First-principles data

According to HSE12s+SOC, LaAl<sub>2</sub>SnSi (space group Cmcm) (remark: doubtful: the cell and its end members may not have kept one structure) has an energy of mixing from LaAl2Si2 and LaAl2Sn2 in the I4/mmm structure of 32.51 meV/atom.